## otherwise adsorbate-free β2(2×4) GaAs(001), reaction PH2* → PH* + H* (decomposition of an adsorbed fragment; the group's H moves to a surface As atom that is three or more bonds from its site, and its P atom bonds to a surface Ga atom that is two bonds from its site) at a threefold atom at the trench's edge and the dimer atom that it bears (Ga-PH2 and As-H), 2.55 nm² supercell
r²SCAN+rVV10 results
new H-As bond length in the product: 1.51 Å
new P-Ga bond length in the product: 2.45 Å